Computed values

When interstitial F next to interstitial O in diamond cubic Si (Fd-3m) (charge +1, C1 but nearly Cs symmetry) is calculated with RPBE at r²SCAN's lattice, the average distance between the defect O and its 2 neighbouring Si atoms in a supercell of 64 lattice sites sampled at a single k-point is 1.661 Å and the minimum F-Si bond distance at the defect in the 64-site cell with one k-point is 1.752 Å.